We ran DFT (PBEsol) on Re/Ni1/Co2/Pt1/Pd1 at −1% strain and found that its strain energy per unit area of the magnetic layer and its cap is 2.01 J/m^2.
We ran DFT (PBEsol) on the −0.8%-strained Os/Co2/Re1/Ag1 multilayer and found that its strain energy per unit area of the magnetic layer and its cap is 1.49 J/m^2.